Within DFT-HSE06, the (11-20) surface of LiCrSe2 (P-3m1) (10.9 Å film) is found to have a mean nearest-neighbor separation of 2.498 Å, a slab thickness between the outermost nuclei of 9.410 Å and a minimum interatomic distance of 2.417 Å. Within DFT-r2SCAN, the (100) surface of TiSiSb (P4/nmm, no. 129) (9.0 Å slab) is found to have a mean nearest-neighbor separation of 2.647 Å, a slab thickness between the outermost nuclei of 7.528 Å and a minimum interatomic distance of 2.471 Å. Within DFT-r2SCAN, the (10-11) surface of Pd3Ir2 (R-3m, no. 166) (7.1 Å slab) is found to have a mean nearest-neighbor separation of 2.626 Å, a slab thickness between the outermost nuclei of 6.420 Å and a minimum interatomic distance of 2.556 Å. Within DFT-HSE06, the (110) surface of ordered MgS0.5Te0.5 (I-42d, no. 122) (6.4 Å slab) is found to have a mean nearest-neighbor separation of 2.470 Å, a slab thickness between the outermost nuclei of 4.988 Å and a minimum interatomic distance of 2.357 Å. Within DFT-r2SCAN, the (110) surface of Nb2Rh2InSb (I-42d) (6.5 Å film) is found to have a mean nearest-neighbor separation of 2.609 Å, a slab thickness between the outermost nuclei of 4.717 Å and a minimum interatomic distance of 2.538 Å. Within DFT-r2SCAN, the (100) surface of Y5SiSe4 (I4/m, no. 87) (13.6 Å slab) is found to have a mean nearest-neighbor separation of 2.800 Å, a slab thickness between the outermost nuclei of 13.12 Å and a minimum interatomic distance of 2.724 Å. Within DFT-r2SCAN, the (010) surface of RuSr2KO5 (Immm, no. 71) (12.2 Å slab) (remark: not the ground state) is found to have a mean nearest-neighbor separation of 2.128 Å, a slab thickness between the outermost nuclei of 11.54 Å and a minimum interatomic distance of 1.883 Å. Within DFT-r2SCAN, the (100) surface of Pd7Mo (I4/mmm, no. 139) (5.8 Å slab) is found to have a mean nearest-neighbor separation of 2.677 Å, a slab thickness between the outermost nuclei of 4.055 Å and a minimum interatomic distance of 2.607 Å. A (010) film of Nb3WMo2 (about 8 Å thick ({100} on the underlying tetragonal axes), with Re for the outermost Mo) was studied in DFT-PBEsol, where its mean nearest-neighbor separation equals 2.604 Å, its vertical height h between the lowest and highest atoms equals 6.391 Å and its nearest-neighbour distance from a substitution site to the rest of the slab equals 2.545 Å. Within DFT-PBEsol, the (010) surface of InAuZrTe3 (P21/m) (8.1 Å film) is found to have a mean nearest-neighbor separation of 2.788 Å, a slab thickness between the outermost nuclei of 7.527 Å and a minimum interatomic distance of 2.675 Å. The (100) surface of Ni4CaSb2 (P42/mnm, no. 136) (3.8 Å slab) was studied in DFT-r2SCAN, where its mean nearest-neighbor separation equals 2.464 Å, its slab thickness between the outermost nuclei equals 3.475 Å and its minimum interatomic distance equals 2.242 Å. The (110) surface of RhLaCa2 (Cmcm, no. 63) (3.7 Å slab) was studied in DFT-r2SCAN, where its mean nearest-neighbor separation equals 2.655 Å, its slab thickness between the outermost nuclei equals 3.676 Å and its minimum interatomic distance equals 2.263 Å. The (100) surface of LaPdMnGe2 (I-4m2) (4.2 Å film) was studied in DFT-PBEsol, where its mean nearest-neighbor separation equals 2.554 Å, its slab thickness between the outermost nuclei equals 3.223 Å and its minimum interatomic distance equals 2.456 Å. Within DFT-r2SCAN, the (010) surface of ScNbP (Pnma) (7.1 Å film) is found to have a mean nearest-neighbor separation of 2.582 Å, a slab thickness between the outermost nuclei of 5.287 Å and a minimum interatomic distance of 2.500 Å. Within DFT-HSE06, the (010) surface of ordered Ga0.2Al0.8P0.8As0.2 (Cm, no. 8) (5.8 Å slab) is found to have a mean nearest-neighbor separation of 2.345 Å, a slab thickness between the outermost nuclei of 4.444 Å and a minimum interatomic distance of 2.312 Å. Within DFT-r2SCAN, the (11-20) surface of Ga2Mo3TiC2 (P3m1, no. 156) (6.1 Å slab) is found to have a mean nearest-neighbor separation of 2.191 Å, a slab thickness between the outermost nuclei of 4.779 Å and a minimum interatomic distance of 1.983 Å. The (100) surface of YCo2AlC (Cmcm) (7.6 Å film) was studied in DFT-r2SCAN, where its mean nearest-neighbor separation equals 2.018 Å, its slab thickness between the outermost nuclei equals 5.959 Å and its minimum interatomic distance equals 1.699 Å. The (110) surface of BaVS3 (Cmc21) (23.0 Å film) was studied in DFT-PBEsol, where its mean nearest-neighbor separation equals 2.442 Å, its slab thickness between the outermost nuclei equals 21.04 Å and its minimum interatomic distance equals 2.194 Å. Within r²SCAN+rVV10, a sheet of TlCrO2Cl2 (Pmm2) (2 layers) is found to have a mean nearest-neighbor separation of 2.199 Å, a vertical height h between the lowest and highest atoms of 13.76 Å and a mean interlayer spacing ⟨d⟩ of 8.159 Å. Within DFT-r2SCAN, the (010) surface of Co3Mo2Si4 (Imm2, no. 44) (11.6 Å slab) is found to have a mean nearest-neighbor separation of 2.292 Å, a slab thickness between the outermost nuclei of 9.690 Å and a minimum interatomic distance of 2.198 Å. The (001) surface of Al8Cr (I4/mmm, no. 139) (3.9 Å slab) was studied in DFT-r2SCAN, where its mean nearest-neighbor separation equals 2.742 Å, its slab thickness between the outermost nuclei equals 2.233 Å and its minimum interatomic distance equals 2.728 Å. Within DFT-r2SCAN, the (11-20) surface of InSnBi (P3m1) (3.4 Å film) is found to have a mean nearest-neighbor separation of 3.056 Å, a slab thickness between the outermost nuclei of 1.421 Å and a minimum interatomic distance of 2.986 Å. The (10-10) surface of Sn3Rh2RuMg3 (P-62m, no. 189) (19.5 Å slab) was studied in DFT-r2SCAN, where its mean nearest-neighbor separation equals 2.712 Å, its slab thickness between the outermost nuclei equals 18.04 Å and its minimum interatomic distance equals 2.608 Å. Within DFT-PBEsol, a (10-10) film of Sn2In3PtY3 (~13 Å thick, indexed on the ordered crystal's axes, outermost Sn replaced by Si) is found to have a mean nearest-neighbor separation of 2.837 Å, a vertical height h between the lowest and highest atoms of 11.09 Å and a nearest-neighbour distance from a substitution site to the rest of the slab of 2.699 Å.